Simulation summary

AlIn (P4/mmm) by DFT (PBE) => volume 22.1 Å³ per atom